Computed values

- CaPu2Cl8 [C2/m]: r2SCAN+rVV10 shifted to the HSE06 gap refractive index at 589 nm at 38° to the c axis 1.77, 589 nm refractive index along an indicatrix axis inclined at 39° to a 1.82, refractive index n<sub>b</sub> at 589 nm 1.86
- Nd<sub>3</sub>DyS<sub>6</sub> [R-3]: r2SCAN+rVV10 shifted to the HSE06 gap ordinary refractive index at 589 nm 2.48, real part of the refractive index for E ∥ c at 589 nm 2.44
- Ti<sub>3</sub>SnO<sub>8</sub> [P2]: r2SCAN shifted to the HSE06 gap refractive index n<sub>b</sub> at 589 nm 2.28, principal refractive index at 589 nm (axis nearly normal to the ab plane) 2.39, 589 nm refractive index along an indicatrix axis inclined at 10° to a 2.42
- KDy<sub>2</sub>Cl<sub>7</sub> [P2<sub>1</sub>/c]: r2SCAN+rVV10 shifted to the HSE06 gap principal refractive index at 589 nm (axis nearly normal to the ab plane) 1.78, refractive index n<sub>b</sub> at 589 nm 1.81, 589 nm refractive index along an indicatrix axis inclined at 5° to a 1.81
- Cs2Er2PuS6 [C2/m]: r2SCAN+rVV10 shifted to the HSE06 gap principal refractive index at 589 nm (axis nearly normal to the ab plane) 2.10, 589 nm refractive index along an indicatrix axis inclined at 34° to a 2.33, refractive index at 589 nm in a direction 34° from the b axis 2.39
- RbNaCeO<sub>3</sub> [P2<sub>1</sub>/m]: r2SCAN shifted to the HSE06 gap refractive index at 589 nm at 38° to the c axis 1.75, 589 nm refractive index along an indicatrix axis inclined at 52° to a 1.89, refractive index n<sub>b</sub> at 589 nm 1.91
- Sr<sub>3</sub>Ca<sub>3</sub>SnS<sub>8</sub> [R-3m]: r2SCAN+rVV10 shifted to the HSE06 gap ordinary refractive index at 589 nm 2.32, real part of the refractive index for E ∥ c at 589 nm 2.31
- EuV<sub>2</sub>O<sub>6</sub>(IO<sub>3</sub>) [Pbcm]: r2SCAN shifted to the HSE06 gap n (E ∥ a, λ = 589 nm) 2.22, refractive index n<sub>b</sub> at 589 nm 2.17, real part of the refractive index for E ∥ c at 589 nm 2.10
- Li<sub>2</sub>Pb<sub>2</sub>O<sub>3</sub> [P2<sub>1</sub>/c]: r2SCAN+rVV10 shifted to the HSE06 gap principal refractive index at 589 nm (axis nearly normal to the ab plane) 2.15, 589 nm refractive index along an indicatrix axis inclined at 7° to a 2.30, refractive index n<sub>b</sub> at 589 nm 2.34
- SrPb2O2Se [P21/m]: r2SCAN shifted to the HSE06 gap refractive index n<sub>b</sub> at 589 nm 2.61, principal refractive index at 589 nm (axis close to the bc-plane normal) 2.82, refractive index at 589 nm at 9° to the c axis 2.87
- LiYMgCl6 [P-31c]: r2SCAN shifted to the HSE06 gap ordinary refractive index at 589 nm 1.76, real part of the refractive index for E ∥ c at 589 nm 1.74
- Ca<sub>2</sub>ZrWO<sub>6</sub> [P2<sub>1</sub>/c]: r2SCAN+U shifted to the HSE06 gap refractive index at 589 nm at 25° to the c axis 2.14, 589 nm refractive index along an indicatrix axis inclined at 10° to a 2.21, refractive index n<sub>b</sub> at 589 nm 2.30
- C8H24N6NiO4 [P-1]: r2SCAN+rVV10 shifted to the HSE06 gap refractive index at 589 nm at 42° to the c axis 1.57, 589 nm refractive index along an indicatrix axis inclined at 34° to a 1.63, refractive index at 589 nm in a direction 36° from the b axis 1.71
- Ba<sub>3</sub>RuO<sub>6</sub> [P2<sub>1</sub>/c]: r2SCAN shifted to the HSE06 gap refractive index at 589 nm at 6° to the c axis 1.75, refractive index n<sub>b</sub> at 589 nm 2.30, principal refractive index at 589 nm (axis close to the bc-plane normal) 3.36
- rhombohedral tetracesium lead hexabromide: r2SCAN+rVV10 shifted to the HSE06 gap ordinary refractive index at 589 nm 1.84, real part of the refractive index for E ∥ c at 589 nm 1.85
- WO<sub>3</sub>N<sub>2</sub>H<sub>4</sub> [P3<sub>2</sub>21]: r2SCAN+U+rVV10 shifted to the HSE06 gap ordinary refractive index at 589 nm 1.99, real part of the refractive index for E ∥ c at 589 nm 2.03
- PdTi2S6 [P-1]: r2SCAN+rVV10 shifted to the HSE06 gap principal refractive index at 589 nm (axis close to the bc-plane normal) 2.37, refractive index at 589 nm in a direction 31° from the b axis 3.17, refractive index at 589 nm at 20° to the c axis 4.28
- CrGe<sub>2</sub>Br<sub>6</sub> [C2/m]: r2SCAN+U+rVV10 shifted to the HSE06 gap 589 nm refractive index along an indicatrix axis inclined at 29° to a 2.14, refractive index at 589 nm at 33° to the c axis 2.28, refractive index n<sub>b</sub> at 589 nm 2.28
- RbNa<sub>2</sub>TiF<sub>6</sub> [Pnnm]: r2SCAN+U shifted to the HSE06 gap n (E ∥ a, λ = 589 nm) 1.43, refractive index n<sub>b</sub> at 589 nm 1.43, real part of the refractive index for E ∥ c at 589 nm 1.42
- manganese(IV) chloride (MnCl<sub>4</sub>) [P2/c]: r2SCAN+U+rVV10 shifted to the HSE06 gap 589 nm refractive index along an indicatrix axis inclined at 10° to a 2.38, refractive index n<sub>b</sub> at 589 nm 3.08, refractive index at 589 nm at 29° to the c axis 3.06
- Ag<sub>2</sub>P<sub>3</sub> [C2/m]: r2SCAN shifted to the HSE06 gap 589 nm refractive index along an indicatrix axis inclined at 15° to a 3.95, refractive index n<sub>b</sub> at 589 nm 4.24, refractive index at 589 nm at 34° to the c axis 4.55
- α-dibarium diphosphate: r2SCAN shifted to the HSE06 gap n (E ∥ a, λ = 589 nm) 1.63, refractive index n<sub>b</sub> at 589 nm 1.64, real part of the refractive index for E ∥ c at 589 nm 1.63
- Cs<sub>4</sub>PdP<sub>2</sub>Se<sub>8</sub> [P2<sub>1</sub>/c]: r2SCAN+rVV10 shifted to the HSE06 gap 589 nm refractive index along an indicatrix axis inclined at 28° to a 2.26, refractive index n<sub>b</sub> at 589 nm 2.28, refractive index at 589 nm at 29° to the c axis 2.52
- CsCuZrSeS<sub>2</sub> [Cmcm]: r2SCAN+rVV10 shifted to the HSE06 gap n (E ∥ a, λ = 589 nm) 3.05, refractive index n<sub>b</sub> at 589 nm 2.63, real part of the refractive index for E ∥ c at 589 nm 3.59